With r2SCAN+rVV10, we obtain for LaPbS2Cl in P21/m an electron effective mass m* of 0.55 m_e.
With DFT (r2SCAN), we obtain for CaPbF6 in R-3 an electron effective mass m* of 1.04 m_e.
With DFT (PBEsol), we obtain for monoclinic Lu$_2$NSeF in C2/m, no. 12 an electron effective mass m* of 0.36 m_e.
Calculations on orthorhombic MgSnAsP in I2$_1$2$_1$2$_1$, no. 24 with DFT-LDA yield an electron effective mass m* of 0.09 m_e.
Calculations on LiHfIrGe in F-43m with WC yield an electron effective mass m* of 0.32 m_e.
With MS0, we obtain for monoclinic Sr$_2$LuBiO$_6$ in C2/m, no. 12 (remark: doubtful) an electron effective mass m* of 0.47 m_e.
With DFT (r2SCAN), we obtain for orthorhombic CdHg$_2$S$_2$Se in Cmc2$_1$, no. 36 (remark: doubtful: the gap is so narrow that the bands may be inverted) an electron effective mass m* of 0.04 m_e.
With DFT (PBEsol), we obtain for rhombohedral Lu$_3$Se$_2$SF$_3$ in R32, no. 155 an electron effective mass m* of 0.28 m_e.
Calculations on rhombohedral ordered Mg$_{0.2}$Cd$_{0.8}$Se in R3m, no. 160 with r2SCAN+D3(BJ)-ATM yield an electron effective mass m* of 0.12 m_e.
Calculations on monoclinic AlGa$_2$SbO$_7$ in Cm, no. 8 with DFT (r2SCAN) yield an electron effective mass m* of 0.38 m_e.
With vdW-DF3-opt2, we obtain for tetragonal PbCl$_2$F in I4/mmm, no. 139 an electron effective mass m* of 0.30 m_e.
Calculations on CsRbCa2As2 in P4mm with DFT (r2SCAN) yield an electron effective mass m* of 0.25 m_e.
With DFT (r2SCAN), we obtain for monoclinic La$_4$Te$_3$SeS$_3$ in C2, no. 5 an electron effective mass m* of 0.57 m_e.
With DFT (r2SCAN), we obtain for rhombohedral ScCuOS in R-3m, no. 166 an electron effective mass m* of 1.33 m_e.
Calculations on Mg7S2Se3Te2 in R3m with r2SCAN+rVV10 yield an electron effective mass m* of 0.24 m_e.
With DFT (PBEsol), we obtain for rhombohedral Ag$_2$TlBiCl$_6$ in R3, no. 146 an electron effective mass m* of 1.89 m_e.